Task: estimate the HSE06 on r2SCAN geometries result for an H atom (neighbours In at 1.82 Å (which has 4 O), In at 1.96 Å (5 O); nearest O at 2.52 and 2.53 Å) at interstitial H (charge -1; as H on metal; nearest metals In at 1.8 Å, In at 2.0 Å, Ga at 2.7 Å, Zn at 2.7 Å and Zn at 3.0 Å) in InGaZnO4 (amorphous) (remark: such values missed their lab check, which had only other elements; a learned potential made the glass; usually not the lowest form at this charge; includes a lasting rearrangement of the glass).
Answer: C_Q (e²qQ/h) of ²H 0.062 MHz and EFG asymmetry parameter η 0.25